Compound; Space group; Case; Method; Result
ordered Ga₀.₂₅Al₀.₇₅N; Pmc2₁; Pmc21 chemical order, 33% hetero-pairs; DFT (PBE); "crystallographic density Dx 3.932 g/cm³; average distance from each atom to its closest neighbor 1.908 Å; a 3.151 Å; lattice parameter b 10.91 Å; c 5.081 Å"
In4SeS3; P3m1; -; PBE+D3(BJ); "crystallographic density Dx 4.855 g/cm³; average distance from each atom to its closest neighbor 2.565 Å; a 3.917 Å; c 16.33 Å; mean bond length between the In site and its 4 nearest neighbours 2.623 Å"
Ba₃AsSb; Pm3̄m; -; DFT (PBEsol); "crystallographic density Dx 4.408 g/cm³; average distance from each atom to its closest neighbor 3.314 Å; a 6.120 Å; mean bond length between the Ba site and its 2 nearest neighbours 3.060 Å"
Nd2FeO4; I4/mmm; -; DFT (PBEsol); "crystallographic density Dx 7.538 g/cm³; average distance from each atom to its closest neighbor 2.127 Å; a 3.849 Å; c 12.15 Å; mean bond length between the Fe site and its 4 nearest neighbours 1.924 Å"